Relaxed structures from a DFT study of Sn substituting for Al at the Σ3 (111)[1-10] symmetric tilt grain boundary in CsCl-type RuAl

They can include metastable forms and reference structures, such as a clean host or a free molecule. Learned potentials proposed many of the starting structures, and made any amorphous part.

A bicrystal and its third vector (Al55Ru56Sn), relaxed in r2SCAN:
112
Lattice="8.4373 0 0 4.2186 7.3069 0 0 0 25.0355" pbc="T T T"
Al 4.218 1.218 0
Al 8.438 1.218 0
Al 6.328 4.871 0
Al 10.547 4.871 0
Ru 2.109 0 1.16
Ru 6.328 0 1.16
Ru 4.218 3.653 1.16
Ru 8.438 3.653 1.16
Al 2.109 2.436 1.957
Al 6.328 2.437 1.958
Al 4.219 6.089 1.959
Al 8.437 6.089 1.959
Ru 4.219 1.218 2.606
Ru 8.436 1.218 2.606
Ru 6.328 4.872 2.608
Ru 10.547 4.872 2.606
Al 2.11 0 3.754
Al 6.328 0 3.754
Al 4.219 3.654 3.754
Al 8.437 3.654 3.754
Ru 2.11 2.436 4.484
Ru 6.328 2.436 4.486
Ru 4.219 6.09 4.486
Ru 8.438 6.089 4.486
Al 4.219 1.218 5.358
Al 8.438 1.219 5.358
Al 6.328 4.872 5.362
Al 10.547 4.872 5.357
Ru 6.329 0.001 6.242
Ru 4.22 3.655 6.243
Ru 8.436 3.655 6.243
Ru 6.329 7.306 6.243
Al 2.11 2.436 7.11
Al 6.329 2.436 7.121
Al 4.219 6.09 7.121
Al 8.438 6.09 7.121
Ru 4.219 1.218 7.983
Ru 8.438 1.218 7.984
Ru 6.328 4.872 7.992
Ru 10.547 4.872 7.983
Al 2.11 0 8.739
Al 6.328 0.001 8.736
Al 4.22 3.654 8.737
Al 8.437 3.654 8.738
Ru 2.111 2.437 9.818
Ru 6.329 2.43 9.875
Ru 4.214 6.093 9.874
Ru 8.444 6.093 9.873
Al 4.219 1.218 10.501
Al 8.439 1.219 10.502
Al 6.329 4.873 10.515
Al 10.547 4.872 10.501
Ru 6.329 0.002 11.345
Ru 4.254 3.675 11.332
Ru 8.404 3.674 11.334
Ru 6.329 7.269 11.335
Sn 2.109 2.437 12.518
Al 6.328 2.43 12.519
Al 4.213 6.094 12.518
Al 8.443 6.093 12.517
Ru 6.327 0.001 13.691
Ru 4.252 3.674 13.7
Ru 8.403 3.675 13.702
Ru 6.328 7.268 13.703
Al 4.219 1.22 14.535
Al 8.437 1.219 14.535
Al 6.327 4.871 14.521
Al 10.547 4.872 14.534
Ru 2.108 2.436 15.218
Ru 6.328 2.43 15.162
Ru 4.213 6.093 15.162
Ru 8.442 6.093 15.161
Al 2.109 0 16.298
Al 6.328 0 16.3
Al 4.219 3.654 16.296
Al 8.436 3.654 16.298
Ru 6.328 4.872 17.044
Ru 4.218 1.218 17.052
Ru 8.437 1.218 17.053
Ru 10.546 4.872 17.052
Al 2.109 2.436 17.926
Al 6.327 2.436 17.915
Al 4.218 6.089 17.915
Al 8.437 6.089 17.915
Ru 6.327 0 18.794
Ru 4.22 3.655 18.792
Ru 8.436 3.655 18.793
Ru 6.328 7.306 18.793
Al 4.218 1.218 19.678
Al 8.437 1.218 19.678
Al 6.328 4.871 19.674
Al 10.546 4.871 19.678
Ru 6.328 2.436 20.549
Ru 4.218 6.089 20.549
Ru 8.437 6.089 20.549
Ru 2.109 2.436 20.552
Al 2.109 0 21.282
Al 6.328 0 21.282
Al 4.219 3.654 21.282
Al 8.437 3.654 21.282
Ru 4.219 1.218 22.43
Ru 8.436 1.218 22.429
Ru 6.328 4.871 22.428
Ru 10.547 4.872 22.429
Al 2.109 2.436 23.079
Al 6.328 2.437 23.077
Al 4.219 6.089 23.077
Al 8.437 6.089 23.077
Ru 2.109 0 23.876
Ru 6.328 0 23.876
Ru 4.218 3.653 23.876
Ru 8.438 3.653 23.876

A bicrystal and its third vector (Al27Ru28Sn), relaxed in r2SCAN:
56
Lattice="4.2186 0 0.0001 0 7.3069 0.0002 0.0006 0.0008 25.1081" pbc="T T T"
Al 0 1.221 0.001
Al 2.11 4.873 0
Ru 2.11 0.002 1.159
Ru 0 3.656 1.16
Al 2.11 2.439 1.955
Al 0 6.091 1.956
Ru 0 1.22 2.607
Ru 2.11 4.875 2.608
Al 2.11 0.002 3.752
Al 0.001 3.656 3.752
Ru 2.11 2.438 4.484
Ru 0.001 6.091 4.486
Al 0 1.22 5.35
Al 2.11 4.874 5.353
Ru 2.11 0.001 6.242
Ru 0 3.657 6.243
Al 2.11 2.438 7.111
Al 0 6.091 7.121
Ru 0 1.22 7.967
Ru 2.11 4.874 7.973
Al 2.11 0.001 8.746
Al 0.001 3.656 8.748
Ru 2.11 2.433 9.81
Ru 0.001 6.096 9.857
Al 0.001 1.22 10.482
Al 2.11 4.873 10.493
Ru 0.001 3.7 11.344
Ru 2.11 7.269 11.358
Sn 2.11 2.431 12.555
Al 0.001 6.097 12.554
Ru 0.001 3.699 13.763
Ru 2.111 7.268 13.753
Al 0.001 1.22 14.627
Al 2.111 4.871 14.616
Ru 2.111 2.432 15.301
Ru 0.001 6.096 15.251
Al 2.111 0.001 16.363
Al 0.001 3.655 16.359
Ru 0.001 1.22 17.142
Ru 2.111 4.873 17.135
Al 2.111 2.437 17.998
Al 0.002 6.091 17.988
Ru 2.111 0 18.867
Ru 0.002 3.656 18.865
Al 0.001 1.22 19.759
Al 2.111 4.873 19.755
Ru 2.111 2.437 20.625
Ru 0.002 6.091 20.623
Al 2.111 0.002 21.357
Al 0.001 3.656 21.356
Ru 0.001 1.22 22.502
Ru 2.111 4.875 22.499
Al 2.111 2.439 23.154
Al 0.002 6.091 23.153
Ru 2.111 0.003 23.949
Ru 0.002 3.656 23.95

A bicrystal and its third vector (Al13Ru14Sn), relaxed in r2SCAN:
28
Lattice="4.2186 0 0 2.1093 3.6535 0.0001 -0.0002 0.001 25.2805" pbc="T T T"
Al 4.217 1.22 0.001
Ru 2.108 0.003 1.16
Al 2.108 2.439 1.957
Ru 4.217 1.221 2.612
Al 2.108 0.003 3.755
Ru 2.108 2.439 4.486
Al 4.217 1.221 5.346
Ru 2.108 0.003 6.251
Al 2.108 2.439 7.118
Ru 4.217 1.221 7.95
Al 2.108 0.003 8.774
Ru 2.108 2.439 9.795
Al 4.217 1.221 10.465
Ru 2.108 0.004 11.383
Sn 2.108 2.439 12.642
Ru 2.108 0.004 13.898
Al 4.217 1.222 14.818
Ru 2.108 2.439 15.489
Al 2.108 0.004 16.508
Ru 4.217 1.222 17.334
Al 2.108 2.44 18.165
Ru 2.108 0.004 19.032
Al 4.217 1.222 19.937
Ru 2.108 2.44 20.796
Al 2.107 0.004 21.527
Ru 4.217 1.222 22.671
Al 2.108 2.44 23.326
Ru 2.108 0.004 24.122
